{"compound": "densified non-crystalline SiO2", "system": "one CO2 molecule, at the bottleneck of one simulation cell, within a ring of 8 Si and 8 O, centered 2.11 Å from the nearest atom of the unperturbed glass, shortest contact C···O 2.43 Å", "method": "r2SCAN on r2SCAN+rVV10 geometries", "remark": "not checked against measurements; the glass is a bond-switching model; a lower path may be missing", "percolation barrier for permeation through the glass, measured from the free gas [eV]": 2.68, "energy barrier for diffusion along the easiest path through the glass (highest point minus lowest-energy site) [eV]": 2.51}